Task: estimate the r2SCAN+rVV10 with HSE06 band edges result for the Ar interstitial in 2H-WSe₂ (atoms exchanged with reservoirs of the pure elements) (remark: a lower state may be missing; not converged with the cell's size; not checked against measurements).
Answer: formation energy for EF in the middle of the band gap 3.60 eV and stable charge state q at midgap EF 0.00 e